Computed values

| Formula | Symmetry | Case | Theory | Mean width of the phonons, as a share of their frequency, at 600 K by the Boltzmann equation in r2SCAN, with one element's mass changed [%] |
|---|---|---|---|---|
| RaO (radium oxide) | Fm$\bar{3}$m | temperature: 600, mass of: Ra, mass: 137.3 | Boltzmann equation in r2SCAN, with Ra's mass set to 137.3 | 39.5 |